According to r2SCAN, boron at an interstitial site in AuAl2 (Fm-3m) (host Au forced off its site and replaced there by B, exposed to 1 bar B2H6 + 1 bar H2, compound formation suppressed) (remark: not checked against measurements; the lowest interstitial has a host atom off its site, which may take a high barrier to reach) has a log10 of the solubility in B atoms per host atom (100 °C) of -30.4, a log10 of the solubility in B atoms per host atom (400 °C) of -14.2 and a log10 of the solubility in B atoms per host atom (800 °C) of -6.4.
At the r2SCAN+rVV10 on rescaled r2SCAN geometries level, boron at an interstitial site in TaSi2 (P6_222) (P_B2H6 = P_H2 = 1 bar, solid solution only, compounds not considered) (remark: not checked against measurements) shows a log10 of the solubility in B atoms per host atom (100 °C) of -14.7, a log10 of the solubility in B atoms per host atom (400 °C) of -6.1 and a log10 of the solubility in B atoms per host atom (800 °C) of -2.0.